Calculated properties

HSE06 ΔSCF on r²SCAN+rVV10 geometries gives an N atom (in C6H16N, which has no bond to the surface; bonded to H and 3 C; donating an H bond to O) of reacted NEt3 (turned into C6H16N (with H from the slab, with no bond to the surface)) on amorphous SiO2 with 4.1 OH per nm² (coverage 0.69 per nm²) (remark: not checked against measurements; one small patch, and a learned potential made the glass; the surface is metastable, as it has a lower form; other products may be lower) a core-level N 1s binding-energy shift (relative to N bonded to 3 C in gaseous NEt3) of 2.83 eV.

r²SCAN ΔSCF gives P on Si's site next to P on Si's site in β-Si3N4 [P63/m] (charge -2, atom: N with 1 P at 1.53 Å and 1 Si at 1.66 Å, 1.5 Å from the defect) (remark: such values missed their lab check) a N 1s BE shift referenced to the same crystallographic site in the pristine host of -2.08 eV, a N 1s BE shift referenced to the mean over N sites in the pristine host of -2.38 eV, an initial-state component of the nitrogen 1s XPS chemical shift, referenced to the same crystallographic site in the defect-free host of -2.03 eV and a final-state term of the N 1s CLS (referenced to the equivalent site in the defect-free bulk) of -0.05 eV.